Computed values

cubic NaTaO3 in Pm-3m by r²SCAN+D3(BJ)-ATM+SOC -> electron effective mass 0.42 electron masses
spinel cadmium aluminum selenide by PBE -> electron effective mass 0.08 electron masses
HfPtS4 in P2/m by TASK -> electron effective mass 0.47 electron masses
Pb2HfGeN4 in Cm, +2% [100] uniaxial strain by PBE -> electron effective mass 0.53 electron masses